First-principles data

Crystal  System  Theory  Remark  ²⁹Si HFC Axx (principal value of smallest magnitude) [MHz]  Intermediate-magnitude principal value of the ²⁹Si hyperfine tensor [MHz]  ²⁹Si principal hyperfine coupling constant of largest magnitude [MHz]
4H-carborundum  Re substituting for Si (ReSi), 4H polytype, charge 0, spin 1/2, on the hexagonal site of Si, about Cs symmetry, nucleus: Si with 4 C at 1.88 to 1.89 Å, 3.13 Å from the atom with the most spin  HSE06  a mean over unlike nuclei or directions; the isotropic part lacks core polarization  -47.0  -47.0  -57.0